DFT results

When Ta on Cu's site at the top of the slip by 1/2[1-10] on (110) in Cu [Fm-3m] is calculated with PBEsol on r²SCAN geometries (remark: not checked against measurements; the reference site may not be converged), the segregation energy at the site closest to the fault plane (negative = bound) is 0.012 eV and the minimum segregation energy among sites near the fault, negative if attractive is -0.172 eV.